First-principles data

| Formula | Method | Nearest neighbours (H–O) [Å] | Nearest neighbours (C–H) [Å] | Nearest neighbours (As–O) [Å] |
|---|---|---|---|---|
| monoclinic cacodylic acid (C$_2$H$_7$AsO$_2$) | r²SCAN+rVV10 | 1.03 | 1.09 | 1.67 |